Computed values

a rearranged form of bare C54-TiSi2(001), after adsorbing 7.7 S per nm², 1.57 nm² cell / r2SCAN+rVV10 (remark: a rebuilt layer, which a real surface needn't reach; from a provisional projection) / mean ICOHP of the intact back bonds to Si, Ti before the modification (surface Si bonded to 1 S of the added atoms) -2.73 eV / mean ICOHP of the intact back bonds to Si, Ti after the modification (surface Si bonded to 1 S of the added atoms) -2.16 eV